DFT results

compound & space group & system & functional & remark & threshold Xe ion energy for any lasting displacement damage [eV] & minimum electron kinetic energy to reach the recoil threshold for any residual lattice damage [keV] \\
\hline
GaN & P6$_{3}$mc, #186 & Ga knock-on, 192-atom wurtzite supercell at 0 K, primary knock-on atom bound to 4 N, impulse approx. 3° from [0001] and 3° from aiming at a bonded neighbour, launch line offset 0.1 Å from the N atom 1.9 Å ahead & r²SCAN molecular dynamics & not checked against measurements; from the kinematics of one head-on collision with a free atom & 45.2 & 751 \\
InGaZnO$_{4}$ & - & O knock-on, layered, Ga/Zn-ordered, axes b < a < c, PKA bonded to 2 Ga and 2 Zn, 182-atom supercell, 0 K, recoil along [-0.03 -1 -0.16], 44° from the closest bond direction, impact parameter 0.7 Å to the Ga atom 3.9 Å ahead & r²SCAN molecular dynamics & this method missed its lab check in oxides; may be off, as a trajectory didn't conserve energy well; may depend on the k-points and the cell's size; from the kinematics of one head-on collision with a free atom & 42.3 & 108 \\